Calculated properties

[r2SCAN meta-GGA] quartz (SiO₂) [P3₂21, no. 154], C–Al defect pair (C_{Si}–Al_{Si}), charge -1, atom: Al with 4 O at 1.73 to 1.77 Å, part of the defect: QTAIM atomic charge of Al in the ground state = 2.50 e
[ωB97M-V//ωB97X-D3(BJ)] reactant complex of the gas-phase oxidative addition Ru(CH3)Cp(CO) + Si2H6 → Ru(SiH3)2(CH3)Cp(CO), multiplicity: singlet (remark: not checked against measurements): enthalpy at 298 K with respect to the infinitely separated reactants = -155.3 kJ mol⁻¹
[HSE06 hybrid DFT] wurtzite GaN, Na substituting for Ga, total spin moment of 3 μB in the +1 charge state and 2 μB in the 0 charge state (remark: the spin is unsure; from an extrapolated curve; such barriers missed their lab check, and real ones can be far lower): hole capture barrier E_b (classical, CCD, initial charge state q = 0) = 0.00 eV
[PBEsol ΔSCF on r²SCAN+rVV10 geometries] bare rutile TiO2(110), Mo atom (in ClMoO2; bonded to 2 O and Cl, and to 3 O of the surface) of the adsorbed product of the step MoO2Cl2 → MoO2Cl* + Cl*, coverage 0.87 per nm² (remark: its lab check passed, but had no case like this; its calibration, in a metal, may not carry over; the product may have lower forms; less sure, as electrons probably drifted into a level that the hole pulls down; functionals disagree widely; less sure for a transition metal in a compound): Mo 3d5/2 core-level binding energy (CLBE, from the surface's pre-adsorption vacuum level, aligned to one measured peak) = 237.70 eV
[DD-PBE0 on HSE06 geometries] tetragonal rutile SnO₂, Mg substituting for Sn, charge 0, spin 1, about C2v symmetry, nucleus: O with 2 Sn at 2.15 to 2.18 Å and 1 Mg at 2.22 Å, with the most spin, mean of 2 alike: ¹⁷O isotropic hyperfine coupling constant = -25.2 MHz, electron–nuclear dipolar coupling constant T for ¹⁷O (A∥ = A_iso + 2T) = -66.3 MHz, eQV_zz/h at the ¹⁷O nucleus = -14.1 MHz, integrated spin magnetization in the atom's Voronoi volume = 0.910 electrons
[r²SCAN+rVV10//rev-vdW-DF2] the reaction WHCl5* → WCl5* + H* on W(110) (remark: this method puts whole depositions too far uphill; a pose with a barely broken bond is lower): energy of reaction with all species adsorbed separately = -1.26 eV
[r²SCAN+rVV10] Cu3 adsorbed on the fluorinated α-Al₂O₃(0001) surface with 15.3 bridging F atoms per nm², lowest-energy flat-lying configuration: minimum Cu–Cu distance within the cluster = 2.23 Å, closest contact with a surface F atom = 2.72 Å, overall charge state of the cluster from Bader charge analysis = 0.08 e, net spin magnetisation of the cluster by Hirshfeld partitioning = 0.9 Bohr magnetons, energy to detach the cluster from the support with its shape held frozen (positive if bound) = 0.33 eV
[r²SCAN+rVV10] bare Si(100), with buckled dimers (p(2×2)), reaction Ge2H6 → GeH3* + GeH3*, 1.18 nm² cell: Ge-Si distance at the transition state (a bond that the reaction forms, shorter of two) = 2.64 Å, Ge-Si distance at the transition state (a bond that the reaction forms, longer of two) = 2.92 Å, Ge-Ge separation in the transition state, bond broken in the reaction = 2.64 Å, lower bound on the imaginary frequency of the transition state = 223 cm⁻¹
[r2SCAN meta-GGA] amorphous InGaZnO4, In atom (bonded to 5 O; 3.69 Å from the defect) at interstitial H (charge -1; as H on metal; nearest metals Ga at 1.6 Å, Zn at 2.0 Å, Ga at 2.8 Å, In at 3.0 Å and Ga at 3.3 Å) (remark: not checked against measurements; a learned potential made the glass; usually not the lowest form at this charge; includes a lasting rearrangement of the glass; without the cell's charged background, about 0.2 eV higher per unit of positive charge; with the core hole its sign may differ): initial-state contribution to the In 1s binding energy shift from the average over In atoms in the defect-free film = 0.10 eV, defect-induced initial-state shift in the In 1s binding energy of the same atom = -0.06 eV
[transition-state theory on optB88-vdW//r²SCAN+rVV10] amorphous HfO2 with 6.7 OH per nm², reaction O-[C6H11]* + Ru(EtCp)2 → O-Ru(EtCp)* + [C6H11]EtCp (Ru(EtCp)2 = bis(ethylcyclopentadienyl)ruthenium) at a full inhibitor layer of 3-hexyne (bound by hexyne + H* → C6H11*; 2.5 per nm²), 1.19 nm² cell, gas at 10 Pa (remark: not checked against measurements; an unconfirmed saddle; one patch of a glass that a learned potential made; the separated products may be too high; with estimated vibrations): base-10 logarithm of the per-site net rate in s⁻¹ at 150 °C, assuming no competing reactions = -32.8, base-10 logarithm of the per-site net rate in s⁻¹ at 250 °C, assuming no competing reactions = -26.9, base-10 logarithm of the per-site net rate in s⁻¹ at 350 °C, assuming no competing reactions = -22.9
[r2SCAN meta-GGA] an interstitial O2 molecule in amorphous In-Zn oxide (In:Zn = 1:3), charge 0, as a triplet O2 molecule, with O bonded to no metal, and O bonded to Zn at 2.27 Å (remark: a learned potential made the glass): bond distance R_O–O = 1.226 Å, highest harmonic wavenumber of the defect with the host atoms frozen = 1402 cm⁻¹, mean QTAIM charge of those O atoms = -0.13 e
[LAK on r²SCAN geometries] non-crystalline In–Ga–Zn oxide with [In]:[Ga]:[Zn] = 1:1:2, Zn atom (with a share of the trapped electrons; neighbours O at 1.91, 1.98 and 2.08 Å; nearest metal Zn at 2.61 Å; 4.59 Å from the defect) at interstitial H (charge -1; as a hydroxyl; nearest metals In at 2.5 Å, In at 2.6 Å, Zn at 2.6 Å, Zn at 2.8 Å and In at 2.9 Å) (remark: such values missed their lab check; a learned potential made the glass; metals trap two of the electrons, and in HSE06 such forms are almost never as stable as charge +1): ⁶⁷Zn C_Q = 21.3 MHz, η_Q = 0.31
[ωB97M-V//ωB97X-D3(BJ)] electron-induced fragmentation of a free Bi(SH) molecule into a singly charged bismuth cation, neutral SH and 2 outgoing electrons (remark: not checked against measurements; an atom's spin-orbit lowering may be too small): thermochemical threshold at 0 K = 9.52 eV
[vdW-DF2] NH on clean Cu(111), non-dissociative adsorption, θ = 1.14 nm⁻²: shortest bond length between an N atom of the adsorbate and an Cu atom of the surface = 1.94 Å
[ωB97X-D3(BJ)] transition state of the gas-phase silylation ScCp2Cl + SiH4 → Sc(SiH3)Cp2 + HCl, singlet reaction channel: incipient H–Cl bond distance = 1.33 Å, BO_Mayer(H–Cl) of the forming bond = 0.80
[PBEsol on r²SCAN geometries] Ge [Fd-3m, no. 227], recoil event initiated on the germanium sublattice, E_PKA = 27.1 eV, one run, T = 0 K, 144 atoms, CN = 4 (Ge), initial velocity along [0.69 1 -0.38], 54° off the PKA→bonded neighbor vector, impact parameter b = 1.3 Å to Ge 4.5 Å ahead (remark: not checked against measurements): highest potential energy of any trajectory frame, referenced to the ideal crystal = 17.02 eV
[ωB97M-V//ωB97X-D3(BJ)] gas-phase dissociative electron attachment e⁻ + GaMe2Cl → GaMe2 + Cl⁻ (remark: not checked against measurements): thermochemical threshold at 0 K = 1.13 eV
[r²SCAN + T-matrix and Boltzmann transport] 4H-SiC, vanadium substituting for Si, 4H structure, k site of the Si sublattice, defect charge +1, 1e20 defects per cm³, phonon-carrier scattering excluded, isotropic average (remark: this method missed its lab check on dopants that give free carriers): lattice thermal conductivity at 300 K with defect scattering from the mass difference only = 307 W/mK
[HSE06 on r²SCAN+rVV10 geometries] AbBcA BaCcB-stacked α-In₂Se₃ bilayer with the fourfold-coordinated sides facing outward, compressed along the stacking direction at 2 GPa, stacking written bottom first, anions in caps (remark: not checked against measurements; a layer's own planes slip at some shifts, so it may keep its form only by symmetry): electrostatic potential offset Δφ of the upper layer relative to the lower (averaged over atomic positions) = 26.3 mV
[r²SCAN+rVV10] monoclinic P21/c Hf₀.₅Zr₀.₅O₂ with 3.12% cation-site Zn doping and 1.56% of O sites vacant for charge compensation, zero pressure, one Zr₁₆Hf₁₅ZnO₆₃ SQS: monoclinic angle = 99.3 °, average volume per cation = 34.64 Å3
[rev-vdW-DF2 with HSE06 band edges] alpha-AlF₃, interstitial Si, chemical potentials referenced to the elemental phases (remark: a lower state may be missing; an unsure finite-size correction; not checked against measurements): formation energy with the Fermi level at midgap = 4.19 eV, defect charge state q (E_F at midgap) = 2 e
[optB88-vdW//r²SCAN+rVV10] bare Ru(0001) slab, reaction HfCp(NMe2)3 → Hf(C5H5)(NMe2)2* + NMe2* (HfCp(NMe2)3 = (cyclopentadienyl)tris(dimethylamido)hafnium) at a full inhibitor layer of ethanethiol (bound by EtSH → C2H5S* + ½ H2; 6.3 per nm²), slab cell with a surface area of 1.57 nm² (remark: not checked against measurements; from a constrained structure, not a true saddle): transition-state energy referenced to the reactants at infinite separation = 5.09 eV, activation barrier relative to the adsorbed state = 5.89 eV, inhibitor-induced shift in transition-state energy (inhibited minus uninhibited surface, each at its best site) = 6.80 eV
[r²SCAN on r²SCAN+rVV10 geometries] Mo(110) (clean surface), adsorbed product of the step Ru(dmbd)(CO)3 → Ru(dmbd)(CO)2* + CO* (dmbd = 2,3-dimethylbutadiene), 0.89 nm⁻² coverage (remark: the product may have lower forms): work function (WF) of the surface with the adsorbed species = 4.13 eV
[r²SCAN-D4//ωB97X-D3(BJ)] gaseous TaCl4(OMe), name: tetrachloro(methoxo)tantalum (remark: not checked against measurements): IP_vert = 10.18 eV, IP_ad = 9.60 eV, vertical EA = 1.11 eV, EA (adiabatic) = 1.88 eV, vertical detachment energy (VDE) of the anion = 2.16 eV